Calculated properties

a mean-field microkinetic model on r2SCAN+rVV10//rev-vdW-DF2 (worse than guessing on published processes) run on thermal ALD of W on W(110) from W((CH3)3CN)2(N(CH3)2)2, then O2, then CH3OH, doses: 10 Pa for 2 s then 100 Pa for 10 s then 100 Pa for 10 s, with 5 s purges (remark: this model missed its lab check; the model has no sink for the precursor's carbon, so any that stays limits growth; saturation is unsure, as dense layers rebuild the surface; no growth of W; that may be false, as this functional puts deposition too far uphill) finished: net number of W atoms deposited per unit area per cycle at 300 °C = 0.00 atoms/nm², net number of W atoms deposited per unit area per cycle at 400 °C = 0.00 atoms/nm²
r2SCAN+rVV10 run on Ge(110), with one H on each top Ge atom, etch step (*Ge)(*GeH)2GeF + F2(g) → (*GeH)2GeF2 + *GeF (F2 breaking the Ge-Ge back bond), 1.36 nm² cell (remark: not checked against measurements) finished: energy of reaction (infinitely separated reactants to product) = -6.17 eV
r2SCAN ΔSCF run on α-alumina (#167), H at an interstitial site complexed with Al-site La (H_i–La_Al), charge +1, atom: Al with 6 O at 1.84 to 1.98 Å, 2.3 Å from the defect (remark: such values missed their lab check, which had only other elements) finished: Al 2p core-level shift relative to the perfect crystal = 0.57 eV, initial-state Al 2p binding-energy shift with respect to the pristine crystal = 0.57 eV, core-hole screening component of the aluminum 2p XPS chemical shift vs. the defect-free crystal = 0.00 eV
r2SCAN+rVV10 on rev-vdW-DF2 geometries run on hydroxylated wurtzite ZnO(0001), with 5.6 bridging OH per nm², ordered monolayer of the aminosilane C12H29NSi (O-H* + R-SiMe2(NMe2) → O-SiMe2R* + HNMe2, R = octyl), 2-molecule cell, 2.22 molecules/nm² (remark: this kind of calculation missed its lab check; the polar slab has an unscreened field; such changes were mostly too negative) finished: work function change upon coating (vacuum level shift, no band bending) = 0.71 eV
HSE06 ΔSCF run on Al2O3 on the cation-terminated In0.5Ga0.5As(001) surface, Ga atom (bonded to 1 F at 1.79 Å, 1 O at 1.89 Å and 2 As at 2.45 to 2.54 Å; bonded to the added F; 0.6 Å into the In0.5Ga0.5As from the interface) at a Ga dangling bond (backed by two As and one O) with added F (charge 0; 0.1 Å into the In0.5Ga0.5As from the interface) in a stack (remark: atoms' shifts narrowly missed their lab check; one small model of the interface; the alloy is an ordered stand-in) finished: ΔBE(Ga 2p) vs. the interior average of defect-free In0.5Ga0.5As = 0.32 eV
DFT (PBEsol) run on clean Ir(111), band of the antisymmetric Si-F stretch of F bonded to Si (the higher in wavenumber of 2 such; one mode per cell) at the reacting site before the step F* + SiF3* → SiF4 (earlier: SiF4 dissociates at its bond to F), computational cell 1.0 nm² in area (remark: not checked against measurements) finished: out-of-plane IR intensity per cell = 0.0 km/mol
rev-vdW-DF2//r2SCAN+rVV10 run on hydroxylated monoclinic ZrO2(001), with 7.5 bridging OH per nm², after adsorbing 5.6 HCl per nm², 1.07 nm² cell (remark: a rebuilt layer, which a real surface needn't reach) finished: change in vacuum level on surface modification, aligned to the potential in the slab interior = 1.60 eV
r2SCAN meta-GGA run on glassy In2O3, O atom (bonded to 3 In; 3.80 Å from the defect) at an O vacancy (charge +2; the missing O was bonded to 4 In; nearest metals In at 2.2 Å, In at 2.6 Å, In at 2.7 Å, In at 2.8 Å and In at 3.6 Å) (remark: such values missed their lab check; a learned potential made the glass; includes a lasting rearrangement of the glass; the sign means little, as η is near 1) finished: ¹⁷O quadrupole coupling constant (C_Q) = 4.12 MHz, asymmetry parameter of the nuclear quadrupole interaction = 0.91
HSE06 hybrid DFT run on BN (F-43m), Y on B's site next to a vacancy of B, in the lowest form on its migration path (remark: not checked against measurements) finished: relaxation volume of the defect with charge -3, electron chemical potential at the VBM = 20.2 Å³, trace of the relaxation volume tensor for q = -3, EF at the CBM = 18.6 Å³
ωB97X-D3(BJ) run on gaseous SbMe2(NHtBu)⁻, doublet, anion of: (tert-butylamido)dimethylantimony (remark: the ion is at best metastable) finished: maximum Hirshfeld α − β electron population of any one Me ligand = 0.15, Hirshfeld α−β population summed over the NHtBu ligand = 0.26
RPBE run on a single Pt adatom on Ag(111) under 3% of biaxial compression (remark: the same calculation in r2SCAN+rVV10 missed its lab check on metal adatoms) finished: adatom adsorption energy, E_ads = E(slab+atom) − E(slab) − E(atom) = -3.131 eV
HSE06 ΔSCF run on SiO2 on Si3N4, Si atom (bonded to 1 O at 1.79 Å and 4 N at 1.79 to 2.00 Å; bonded to the added O; 3.2 Å into the amorphous Si3N4 from the interface) at interstitial O (charge -2; 2.6 Å into the amorphous Si3N4 from the interface) in a stack (remark: atoms' shifts narrowly missed their lab check; one small model of the interface; the frozen core made Si's shifts 12% too large in test molecules) finished: EB − ⟨EB⟩ for Si 2p (average taken inside the amorphous Si3N4 without the defect) = -0.63 eV
PBEsol on HSE06 geometries run on InGaZnO4 (IGZO) (#10), Ga-site Re (Re_Ga), Ga and Zn ordered in rows, charge +1, spin 3/2, about C1 symmetry, nucleus: O with 1 Ga at 1.87 Å, 1 Re at 1.99 Å and 1 Zn at 2.08 Å, 1.99 Å from the atom with the most spin finished: a_iso(¹⁷O) = -27.0 MHz, anisotropic part b of the ¹⁷O hyperfine interaction (A∥ = a_iso + 2b) = 3.71 MHz, eQV_zz/h at the ¹⁷O nucleus = 5.05 MHz, local spin population from Voronoi analysis = 0.154 electrons
ωB97X-D3(BJ) run on the gas-phase ligand exchange CoCl2 + SiH(CH3)3 → CoHCl + SiCl(CH3)3 finished: ΔS≠ at 298 K and 1 bar, quartet spin surface, from separated reactants = -144.6 J/(mol K), ΔZPE‡ (quartet path, from separated reactants) = 0.8 kJ mol⁻¹
harmonic transition-state theory on RPBE//rev-vdW-DF2 run on reaction Rh(EtCp)(chd)* + O* → Rh(chd)* + cyclo[C(CH2CH3)(O)CHCHCHCH]* on Rh(211) precovered with 7.9 O per nm², 1.78 nm² cell, chd: 1,3-cyclohexadiene (remark: the layer rearranges into a higher form than its reference, and a lower one may exist; an adsorbate's ring lies on the surface, and has nearly left its metal; the surface itself rearranges; DFT didn't follow the whole path; may be too fast, as any rise to the separated fragments isn't counted) finished: base-10 logarithm of the per-site forward rate constant in s⁻¹ at 200 °C and unit coverages = -4.0, base-10 logarithm of the per-site forward rate constant in s⁻¹ at 300 °C and unit coverages = -1.0, base-10 logarithm of the per-site forward rate constant in s⁻¹ at 400 °C and unit coverages = 1.2
r2SCAN meta-GGA run on Ge on Si's site near the interface of SiO2 on Si0.75Ge0.25(110) strained to Si, layer: amorphous SiO2, distance from interface 1: 5.0 Å, bonded atoms: 4 O (remark: one site in one model; shallow levels aren't counted) finished: lowest-energy charge state over the entire Si0.75Ge0.25 bandgap = 0.00 e
r2SCAN on HSE06 geometries run on monoclinic hafnium oxide, O self-interstitial complexed with Hf-site W (O_i–W_Hf), charge +1, spin 1/2, about C1 symmetry, nucleus: O with 3 Hf at 2.05 to 2.11 Å, 4.35 Å from the atom with the most spin (remark: this charge is never the stable one) finished: local spin population from Voronoi analysis = 0.020 electrons
r2SCAN meta-GGA run on a-In–Ga–Zn–O with cation ratio In:Ga:Zn = 3:1:1, metal with a share of the trapped electrons at interstitial H (charge -1; with two electrons trapped on metals) (remark: such values missed their lab check; a learned potential made the glass; most sites may ionize in a larger cell; most sites include a lasting rearrangement of the glass; most sites are probably less stable than at charge +1) finished: average magnitude of C_Q(⁷¹Ga) over 9 such Ga sites = 22.1 MHz, ⁷¹Ga QCC magnitude (C_Q), min. of 9 sites where the metal is Ga = 11.9 MHz, maximum magnitude of C_Q(⁷¹Ga) over 9 such Ga sites = 38.4 MHz, standard deviation (1σ) of the magnitude of the ⁷¹Ga quadrupolar coupling constant C_Q over 9 sites where that atom is Ga = 9.5 MHz
HSE06-D3(BJ)//r2SCAN+rVV10 with a ωB97M-V cluster correction run on a-Si3N4 (NH2 areal density = 4.3 nm⁻², NH areal density = 4.3 nm⁻²), etch step (*N)3SiF + HF(g) + H2O(g) → (*N)2SiF2 + *NH + H2O(g) (HF breaking the Si-N back bond, with H2O as the proton's relay), reacting Si: initial d(Si-F) = 1.61 Å, d(Si-N) = 1.74, 1.74, 1.75 Å, 1.74 Å bond broken, 1.16 nm² supercell (remark: r2SCAN+rVV10 missed its lab check on barriers; a higher saddle may lie on the way; a lower path may exist; its edge-sharing tetrahedra may be unusually reactive; one patch of a glass that a learned potential made; one site of one small amorphous model; the surface is metastable, as it has a lower form) finished: E(TS) − E(adsorbed reactants) = 2.25 eV
HISS run on Al2O3/GaN(0001) with C_Ga near the interface, at a depth of 1.3 Å in GaN, measured from interface 1 between its Ga face (0001) and Al2O3 (remark: one site in one model; a metastable level in HSE06; includes a wider rearrangement of the stack; the same calculation in HSE06 missed its lab check) finished: thermodynamic charge transition level ε(-1/-2) referenced to the GaN valence band maximum = 3.40 eV, thermodynamic charge transition level ε(-2/-3) referenced to the GaN valence band maximum = 3.36 eV
r2SCAN meta-GGA run on amorphous In-Ga-Zn oxide (In:Ga:Zn = 2:1:3), O atom (bonded to 3 In and 1 Zn; 3.12 Å from the defect) at interstitial H (charge +1; as a hydroxyl; nearest metals In at 2.4 Å, Zn at 2.4 Å, Zn at 2.5 Å, Zn at 2.6 Å and Zn at 2.7 Å) (remark: not checked against measurements; a learned potential made the glass; without the cell's charged background, about 0.2 eV higher per unit of positive charge; with the core hole its sign may differ) finished: ΔEB(O 1s, initial state) with respect to the pristine-film O average = -0.35 eV, initial-state O 1s core-level binding energy shift relative to the same atom in the defect-free structure = -0.02 eV
r2SCAN-D4/SMD//B3LYP-D4 run on acidic Si–O hydrolysis (cluster: Si(OH)2F-OSi(OH)3, model for: SiO2, etchant: aq. H3O⁺), associative path, 1 extra explicit water, 1 M etchant (remark: this method missed its lab check; the change with temperature is unreliable; with so few waters the barrier may be far off) finished: log10(k_Eyring/s⁻¹) per bond at 80 °C with 1 mol/L etchant = -1.8, log10(k_Eyring/s⁻¹) per bond at 160 °C with 1 mol/L etchant = -0.8
PBEsol on HSE06 geometries run on HfZrO4 (HZO) (#7), Hf-site Ta complexed with Hf-site Mg (Ta_Hf–Mg_Hf), polar orthorhombic phase, Hf and Zr in alternate (001) planes, charge -2, spin 1/2, about C1 symmetry, nucleus: Ta with 7 O at 2.01 to 2.31 Å, part of the defect and with the most spin (remark: transition-metal guests' couplings missed their lab check; the orbital term is left out, and may be large; the isotropic part lacks core polarization) finished: tantalum-181 axial hyperfine constant (A∥ − a)/2 = -61.9 MHz
PBEsol on r2SCAN geometries run on MoP (molybdenum phosphide) (#187), Sc diffusion via vacancies, replacing molybdenum, with a molybdenum-site vacancy as its partner (remark: not checked against measurements; a structure wasn't relaxed in its final electronic state; activation energies built on it missed their lab check) finished: barrier to migration parallel to the (001) plane = 4.13 eV, upper bound on the migration barrier for three-dimensional diffusion = 5.66 eV, energy of the highest solute–vacancy exchange transition state above the lowest-energy solute–vacancy pair = 2.24 eV